First-principles data

Calculations on the reaction C4H12NOSi* + H2 → C4H13NOSi + H* at a full inhibitor layer of bis(dimethylamino)dimethylsilane (bound by SiMe2(NMe2)2 + H* → SiC4H12N* + C2H7N; 2.0 per nm²) on non-crystalline TiO2 with 4.1 surface OH groups per square nanometer (1.46 nm² periodic slab model) with HSE06-D3(BJ)//r²SCAN+rVV10 (remark: r2SCAN+rVV10 missed its lab check on layers' densities and losses; one patch of a glass that a learned potential made) yield a ΔE‡ (from the adsorbed state) of 1.74 eV, a ΔETS (vs. separated reactants) of 1.65 eV, a reaction energy from the separated reactants to the adsorbed products of 1.42 eV, a ΔE_rxn (separated reactants → separated products) of 2.53 eV and an energy of desorption of the volatile product of 1.12 eV.
With optB88-vdW//rev-vdW-DF2, we obtain for CH2NH* → CH2N* + H* on Ni(111) (remark: the same calculation in rev-vdW-DF2 missed its lab check) an activation energy from the adsorbed reactant of 0.68 eV and a transition-state energy relative to the gas-phase reactant of -0.55 eV.
Calculations on the point defect v(Si) in ruthenium monosilicide (Pm-3m, no. 221) with r²SCAN + defect scattering theory (remark: not checked against measurements; may not be converged with the cell's size) yield a specific residual resistivity (dilute limit) of 9.32 μΩ cm per at.%.
With r²SCAN+rVV10, we obtain for the short-circuited Rh/BaTiO3/Rh heterostructure (tetragonal P4mm film, all layers (001)-oriented) (16 cation planes thick, ending in TiO2 below and BaO above, fcc Rh strained to fit the film, abrupt single-domain model, polarized toward the top interface, reached by spontaneous reversal from the opposite polarity, planes counted from the interface that the polarization points away from) (remark: not checked against measurements) a local cation–anion polar displacement normal to the interface at cation plane 7 of 0.15 Å, a local cation–anion polar displacement normal to the interface at cation plane 8 of 0.14 Å, a local cation–anion polar displacement normal to the interface at cation plane 9 of 0.15 Å, a local cation–anion polar displacement normal to the interface at cation plane 10 of 0.14 Å, a local cation–anion polar displacement normal to the interface at cation plane 11 of 0.15 Å and a local cation–anion polar displacement normal to the interface at cation plane 12 of 0.14 Å.
Calculations on an O atom (bonded to 1 In and 2 Zn; to 1 In and 4 Zn without the defect; 2.96 Å from the defect) at an O vacancy (charge +2; the missing O was bonded to 2 In, 1 Ga and 1 Zn; nearest metals In at 2.1 Å, In at 2.3 Å, Ga at 2.4 Å, Zn at 2.9 Å and Ga at 3.3 Å) in amorphous In-Ga-Zn-O (In:Ga:Zn = 3:1:2) with HSE06 on r²SCAN geometries (remark: such values missed their lab check; a learned potential made the glass; includes a lasting rearrangement of the glass) yield a ¹⁷O quadrupolar coupling constant C_Q of 3.01 MHz.
With rev-vdW-DF2, we obtain for Cu(111) with adsorbed CH2N(CH2)CH2C(CH2)O a net Bader charge of the adsorbate of -0.62 e, a ΔΦ upon adsorption (1 adsorbate per 0.9 nm²) of -1.12 eV and a harmonic ν_max of the adsorbate of 3158 cm⁻¹.
Calculations on Ge-doped polar orthorhombic (Pca2_1) ZrO2 with Ge on 6.25% of cation sites, the dopants filling adjacent cation planes normal to the polar phase's c axis in turn (zero stress, Zr30Ge2O64 supercell, single domain, axis 1 ∥ long axis, axis 3 ∥ P (fluorite reference)) with LDA (remark: not checked against measurements; uncertain, as one strain is very soft) yield a piezo coefficient d33 of -2.8 pm/V, a piezo coefficient d31 of -1.9 pm/V, a piezo coefficient d32 of -4.1 pm/V, a piezo coefficient d15 of -5.5 pm/V and a piezo coefficient d24 of 13.8 pm/V.
Calculations on Gd-substituted wurtzite GaN (50% cation-site substitution) (zero stress, single Ga24Gd24N48 SQS, homogeneous polarization switching via the nonpolar h-BN-like phase) with PBEsol (remark: the same calculation in r2SCAN+rVV10 missed its lab check; real films switch at far lower fields) yield an Ec (intrinsic, max. path slope, forward) of 13.9 MV/cm and an intrinsic switching field from the maximum slope of the energy path, backward of 16.6 MV/cm.
With LAK on r²SCAN geometries, we obtain for an O atom (bonded to 2 Ga and 1 Zn at 1.82 to 1.99 Å) in a-GaZnO (Ga:Zn = 2:1) (pristine structure from quench run 2) (remark: such values missed their lab check; a learned potential made the glass) a ¹⁷O quadrupolar coupling constant C_Q of 5.94 MHz.
Calculations on the hydrolysis of the Si–C bond of SiF3-CH3 (a low-k organosilicate cluster model) in aqueous solution (neat H₂O, associative path, 4 added explicit H₂O) with ωB97M-V/SMD//B3LYP-D4 (remark: this method missed its lab check) yield a free energy of activation ΔG_act (25 °C, max. rise from reactants or any prior minimum) of 152.1 kJ/mol and a common logarithm of the transition-state theory (TST) rate per bond per second in pure water at 25 °C of -13.8.
Calculations on the reaction SiH3Cl(g) → SiH3* + Cl* (dissociative adsorption; SiH3 goes to the Si rest atom and Cl to the Si adatom) at an adatom and the nearest rest atom (bare Si and bare Si) on clean Si(111)-2×2 with adatoms (computational cell spanning 1.54 nm^2) with transition-state theory on HSE06-D3(BJ)//r²SCAN+rVV10 (remark: r2SCAN+rVV10 missed its lab check on barriers) yield a log10(r/s⁻¹) per free site from the gas at 1 Torr and 400 °C of 4.3, a log10(r/s⁻¹) per free site from the gas at 1 Torr and 600 °C of 3.8, a log10(r/s⁻¹) per free site from the gas at 1 Torr and 800 °C of 3.5, a log10(r/s⁻¹) per free site from the gas at 1 Torr and 1000 °C of 3.4, a lg(k/s⁻¹) for passage over the barrier from the adsorbed state at 400 °C of 10.5 and a lg(k/s⁻¹) for passage over the barrier from the adsorbed state at 600 °C of 10.7.
Calculations on gaseous TeCl(SMe)⁻ (doublet, anion of: chloro(methanethiolato)tellurium) with ωB97X-D3(BJ) yield a Te–Cl distance of 2.726 Å, a Te–S distance of 2.436 Å and an angle Cl-Te-S of 156 deg.
With optB88-vdW//r²SCAN+rVV10, we obtain for the reaction SiMe3(NMe2) → SiMe3* + NMe2* (SiMe3(NMe2) = (dimethylamino)trimethylsilane) on bare NiSi(010) slab cut from the Pnma cell with b as its shortest edge (1.13 nm² periodic slab model) (remark: r2SCAN+rVV10 missed its lab check on barriers; the slab has a lower form) a ΔE‡ (from the adsorbed state) of 1.03 eV and a ΔETS (vs. separated reactants) of -0.31 eV.
With LDA, we obtain for Ga-substituted Al0.83Sc0.17N in the rocksalt structure (Ga cation-site fraction 8.33%) (relaxed lattice parameters and positions (zero stress), one Al36Sc8Ga4N48 SQS, no configurational averaging) an a lattice parameter of 4.111 Å.
With RPBE//rev-vdW-DF2, we obtain for the reaction N2H4* → 2 NH2* on Rh(111) precovered with 1.3 acac per nm² (1.57 nm² cell, acac: acetylacetonate) (remark: any barrier to entering the layer is left out) a transition-state energy relative to the gas-phase reactant of -0.30 eV.
With r²SCAN+rVV10, we obtain for the band of the rock of CH3 bonded to N (mixed with the antisymmetric deformation of CH3 bonded to N; the 2nd highest in wavenumber of 5 such; one mode per cell) at the reacting site after the step O-H* + SiMe2(NMe2)2 → O-SiMe(NMe2)2* + CH4 on α-cristobalite SiO2(101) surface with 4.9 single silanol groups per nm² (slab model with a cell area of 1.6 nm²) (remark: the product may have lower forms) a relative contribution of the named vibration to the band of 56 %.
Calculations on the gas-phase reaction TaCl5(PH3) → TaCl5 + PH3 with ωB97M(2)//PBE0-D3(BJ) (remark: not checked against measurements) yield a bond dissociation enthalpy, ΔH_298 of 64.6 kJ/mol.
Calculations on Cl segregant at the coincidence interface between Mo(110) and β-Si3N4(0001) (substituting for Mo 0.5 Å from the interface plane, one solute atom per 1.05 nm², matched at 15:2 surface cells, rotated by 19.5°, Si3N4 strained by 3.6% and 1.5%) with r2SCAN (remark: not checked against measurements; an idealized interface, with no sites tried inside the Si3N4) yield a solute binding energy relative to a substitutional site in bulk Mo, negative if bound of -2.30 eV.
With ωB97M-V//ωB97X-D3(BJ), we obtain for the gas-phase dissociative electron attachment e⁻ + CH2FCF2 → C2HF3⁻ + H (parent molecule: 1,1,2-trifluoroethyl radical) (remark: not checked against measurements) a thermodynamic threshold (T = 0 K) of 2.40 eV.
Calculations on an inhibitor layer of chlorotrimethylsilane (bound by SiMe3Cl → SiC3H9* + Cl*) on Mo (110), bare (1.54 nm² periodic slab, molecular surface concentration 0.7 nm⁻²) with r²SCAN+rVV10 (remark: its electronic state is in doubt) yield a work function of 4.09 eV.
Calculations on the etch reaction LaCl3(s) + CH3COOH(g) → LaCl2(CH3COO)(g) + HCl(g) of bulk LaCl3 (P63/m) with ωB97M-V//r²SCAN+rVV10 (remark: only r2SCAN+rVV10 has a lab check's verdict) yield an overall reaction energy per atom removed of 3.45 eV.
With ωB97M-V//r²SCAN+rVV10, we obtain for the reaction OH* + BuSH → SBu* + H2O (BuSH = butanethiol) on W native oxide, modeled as a-WO3 with 4.1 OH/nm² (1.46 nm² periodic slab model) (remark: not checked against measurements; one patch of a glass that a learned potential made) a ΔE_rxn (separated reactants → separated products) of -0.12 eV.
With r²SCAN-D4//ωB97X-D3(BJ), we obtain for the gas-phase dissociative electron attachment e⁻ + Ti(NEt2) → Ti⁻ + NEt2 (remark: not checked against measurements; a ground state's spin is unsure) a thermodynamic threshold (T = 0 K) of 2.65 eV.
With rev-vdW-DF2, we obtain for the O*-assisted conversion of Ru(acac)2* to Ru(CH3C(O)CHC(CH2)O)(acac)* + OH* on Ru(10-15) (acac: acetylacetonate) (remark: this method missed its lab check; the barrier may be too low, as DFT didn't follow the whole path) a transition-state energy relative to the separately adsorbed reactants of 1.54 eV.